Formula  System  Theory  Remark  log10 of the equilibrium fractional coverage of the molecular (non-dissociated) precursor state at 250 °C, ignoring its reactions
dried a-SiO₂ with strained, exposed Si sites and 1.4 free OH/nm²  methylsilane adsorbed, 1.45 nm² surface unit cell, gas-phase pressure of 10 Pa  transition-state theory on rev-vdW-DF2//r2SCAN+rVV10  not checked against measurements; one patch of a glass that a learned potential made; the slab has a lower form  -8.0